DFT results

1. hexagonal indium(II) selenide (P63/mmc): DFT-LDA electronic density of states near the Fermi level (within about 0.2 eV) 0.323 states/eV per atom, average band velocity magnitude at EF 7.866 10⁵ m/s
2. monoclinic Si2 Ta1 Ti1 (P21/m): GGA-PBEsol electronic density of states near the Fermi level (within about 0.2 eV) 0.530 states/eV per atom
3. MnZnSe2 (P3m1), -1.6% biaxial strain in the (11-20) plane: AM05 magnetization M 1.25 μ_B/atom
4. zinc-blende boron monoarsenide: GW (G0W0@LDA) calculated smallest valence-to-conduction band gap at the same k-point 4.156 eV [expt.: smallest direct gap = 4.12 eV (298 K, ellipsometry)]